Within DFT-PBEsol, the (112̄0) face of BaF₂I₂Sr (No. 166) (8.5 Å thick layer) is found to have a surface energy γ of 0.07 J m-2.